Simulation summary

compound, method, shortest film–substrate distance [Å], interface dipole Δ [eV]
R-3m sodium lutetium sulfide (10-14) with a Fm-3m Co2FeAl(100) overlayer, r2SCAN+rVV10, 2.31, 0.94